DFT-PBEsol gives TiV7 (R-3m) a DOS near EF (about ±0.4 eV) of 1.667 states/eV per atom. DFT-HSE06 gives a Si_Ge center in Mn3Ge (#194) (sublattice concentration 1/6) a DOS near EF (about ±0.4 eV) of 0.499 states/eV per atom, a DOS spin polarization near EF of -53.38 %, a total spin moment ms of the cell of 74.71 Bohr magnetons and a highest spin moment of any atom of 4.250 Bohr magnetons. DFT (LDA) predicts that a neutral Nb vacancy (site 3 of 3) in Nb3VN4 (P3m1) (32-atom cell) has a DOS near EF (about ±0.4 eV) of 0.563 states/eV per atom. r2SCAN+rVV10+SOC predicts that CaPdNi3B (#191) has a DOS near EF (about ±0.4 eV) of 0.555 states/eV per atom. r2SCAN+SOC gives Ir4Ag3 (#69) a DOS near EF (about ±0.4 eV) of 0.696 states/eV per atom. HSE12s predicts that an Au_Pd center (site 3 of 4) in HfPd9Zn2 (#123) (sublattice concentration 1/18) has a DOS near EF (about ±0.4 eV) of 0.492 states/eV per atom. DFT-HSE06 gives a neutral Pd vacancy (site 2 of 3) in Pd3NiSi4 (Pm) (32-atom cell) a DOS near EF (about ±0.4 eV) of 0.232 states/eV per atom. DFT-HSE06 predicts that Y8AsP3Te4 (R-3m) has a DOS near EF (about ±0.4 eV) of 0.303 states/eV per atom.